DFT results

According to DFT-PBEsol, Co (space group P6$_3$/mmc, hexagonal) (relaxed [0001] tensile loading at a fixed hydrostatic pressure of 4 GPa, with the pressurized crystal as the stress and strain reference) (remark: past the first instability in PBEsol) has a shortest interatomic distance d(Co–Co) at the highest stress for pairs that were neighbours before straining of 2.36 Å and a length of the longest original Co–Co bond at the stress maximum of 2.86 Å.